1. bare CoSi2(111), ending in a Si-Co-Si trilayer, N atom (bonded to 2 C, and to Si of the surface) of intact adsorbed pyridine, coverage 0.91 per nm²: PBEsol ΔSCF on r2SCAN+rVV10 geometries (remark: not checked against measurements) core-level N 1s binding-energy shift (relative to N bonded to 2 C in gaseous pyridine, after adding the adsorbate-free surface's work function) 0.30 eV